Calculated properties

Zr2Ir4SnSi (space group Amm2), 1 + 1 superlattice
functional: PET-OMAD-S (machine-learned potential)
elastic Debye temperature: 251.0 K

SrSbO2Cl (space group P2_1/m, #11)
functional: MACE-MPA-0 (machine-learned potential)
formation energy: -2.23 eV per atom

InGa2As2Sb (space group Imm2, #44)
functional: PET-MAD-S 1.6 (machine-learned potential)
volume: 26.5 Å³ per atom

GdLuTi4Ir4 (space group P4/mmm, #123), 1:1 superlattice
functional: r2SCAN
density of states within about 0.4 eV of the Fermi level: 0.794 states/eV per atom
spin polarisation near the Fermi level: 2.41 %
largest spin moment on one atom: 7.330 μB

Co3Ni3Pt2 (space group Pmmn, #59), 2:2 superlattice
functional: HSE06
remark: doubtful: it includes the strain energy of another functional's geometry
formation energy: -0.22 eV per atom

Cd2TeSSe4 (space group C2/m, #12), 1:1 superlattice
functional: v2-sregTM
density of states within about 0.4 eV of the Fermi level: 0.162 states/eV per atom

IrGeP (space group Pmn2_1, #31)
functional: HSE06
calculated band gap: 0.49 eV

CdPbZr6 (space group P4/mmm, #123), 1:1 superlattice
functional: HSE06
remark: doubtful: it includes the strain energy of another functional's geometry
formation energy: -0.13 eV per atom